compound	space group	case	theory	remark	result
β-Si3N4(0001) with 6.0 OH and 6.0 NH per nm²	-	Ti atom (in C8H25N4Ti; bonded to 4 N, and to O of the surface) of reacted Ti(NMe2)4 (turned into C8H25N4Ti (with H from the slab, on O)), coverage 0.67 per nm²	HSE06 ΔSCF on r2SCAN+rVV10 geometries	its lab check passed, but had no case like this; the surface is metastable, as it has a lower form; its calibration, in a metal, may not carry over; other products may be lower; less sure for a transition metal in a compound	core-level Ti 2p3/2 binding energy (from the vacuum level of the adsorbate-free surface, calibrated to one measured line) 461.24 eV
the aqueous cleavage of the Sn-O bond of Sn(OH)3-OZn(OH)(H2O)2 (a cluster model of an oxide of In, Ga, Zn or Sn, such as IGZO or ITO) by HF	-	3 further explicit waters, etchant at 1 mol/L, an alternative to the lowest path found, a path on which the metal first binds the new group	LC-ωPBE-D3(BJ)/SMD//B3LYP-D4	this method missed its lab check; the metal has fewer neighbors than in many solids, so may react far more easily than its film; the metal may hold too few waters; ωB97M-V's barriers on metals are below measured ones; forms with a further bridge, which can be much lower, were left out	Gibbs energy barrier at 25 °C (largest rise from the reactants or any minimum reached first) 56.4 kJ/mol
Mg diffusion along the coincidence interface of Cu(111) with C-terminated 3C-SiC(-1-1-1)	-	coincidence-site match of 13:9 surface cells, θ = 13.9°, SiC strain -1.4%, -1.4%	RPBE	the same calculation in r2SCAN missed its lab check; an idealized interface	activation energy including any defect formation (along [-101]) 1.04 eV; activation energy including any defect formation (along [1-21]) 1.04 eV; activation energy in the easiest direction minus the bulk's -0.50 eV; activation energy in the easiest direction minus the bulk's, plus the segregation energy -1.40 eV
CH₂CH₂OH on CH₂CHCH₂/Ir(111) at a precoverage of 2.9 CH₂CHCH₂/nm²	-	cell cross-section 1.03 nm^2	RPBE//rev-vdW-DF2	the same calculation in rev-vdW-DF2 missed its lab check on clean surfaces	formation energy (against CH4(g), H2O(g) and H2(g)) 3.40 eV; change in adsorption energy from the clean surface (positive if weaker) 0.99 eV
4H-SiC	P63mc	vanadium (V, which isn't a vacancy) on Si's site, 4H polytype, charge 0, spin 1/2, on the quasi-cubic site of Si, about Cs symmetry, nucleus: V with 4 C at 1.95 to 1.99 Å, part of the defect and with the most spin	HSE06 hybrid DFT	-	net spin on the atom (in its Voronoi cell) 1.018 electrons; net s spin on the atom (in its PAW sphere) 0.009 electrons; net d spin on the atom (in its PAW sphere) 0.993 electrons
hydroxylated MgO(111) (13.1 bridging OH/nm²)	-	F atom (bonded to 3 Mg of the surface) of reacted WF6 (split into F5OW (with O from the slab, with no bond to the surface) and F (on Mg)), adsorbed at a surface density of 1.09 × 10¹⁴ per cm²	PBEsol ΔSCF on r2SCAN+rVV10 geometries	not checked against measurements; other products may be lower	core-level F 1s binding-energy shift (relative to F bonded to W in gaseous WF6) -5.83 eV
Ru(Me-amd)2(CO)2 adsorbed on Ru(10-15) precovered with 5.9 O per nm²	-	1.69 nm² cell, Me-amd: N,N'-dimethylacetamidinate	RPBE//rev-vdW-DF2	the same calculation in rev-vdW-DF2 missed its lab check on clean surfaces; the layer rearranges into a higher form than its reference, and a lower one may exist; the search may have missed a lower arrangement of the layer	adsorption energy (negative if bound) 0.40 eV
H adatom on Rh(111) with 2.5 Me-amd per nm² preadsorbed	-	1.57 nm² cell, Me-amd: N,N'-dimethylacetamidinate	rev-vdW-DF2	this method missed its lab check on clean surfaces; the clean surface's cell may differ in width	change in adsorption energy from the clean surface (positive if weaker) 0.01 eV